InCdAgS3 [Cm, No. 8] was studied in DFT (r2SCAN), where its electronic permittivity by r2SCAN equals 6.38.
The (110) surface of AgMg2InTe4 [I-42m] was studied in DFT (r2SCAN), where its surface energy equals 0.3 J/m2.